Simulation summary

formula	space group	case	functional	remark	result
SrNiZn2	R3m	at the lattice parameters of SrNiCu2	rev-vdW-DF2+SOC	-	DOS within ~0.2 eV of E_F 0.536 states/eV per atom
Fe3MgSn2	P6/mmm	-	HSE12s	-	DOS within ~0.2 eV of E_F 0.348 states/eV per atom; electron spin polarization in an energy window around E_F -12.34 %; maximum local spin moment 3.287 μ_B
CsCu4P3	R-3m	-	hybrid DFT (HSE06)	-	DOS within ~0.2 eV of E_F 0.382 states/eV per atom
Zr2SSe2Te	Cm	-1.5% [010] uniaxial strain	GAM	-	DOS within ~0.2 eV of E_F 0.122 states/eV per atom
PtAuAg2	P4mm	-	hybrid DFT (HSE06)	-	DOS within ~0.2 eV of E_F 0.304 states/eV per atom; ⟨v_F⟩ 10.55 10⁵ m/s
LaPtSiN	P4/nmm	-	DFT (r2SCAN)	-	DOS within ~0.2 eV of E_F 0.385 states/eV per atom
Y3Ir2Zn	P4/mmm	-	hybrid DFT (HSE06)	doubtful	DOS within ~0.2 eV of E_F 0.274 states/eV per atom
ScAlSi	I4_1md	-	DFT (PBEsol)	-	DOS within ~0.2 eV of E_F 0.214 states/eV per atom; shear modulus (VRH average) 45.18 GPa; modulus of elasticity (Hill average) 116.8 GPa; elastic stiffness c11 142.8 GPa; elastic stiffness c12 59.54 GPa; elastic stiffness c13 69.73 GPa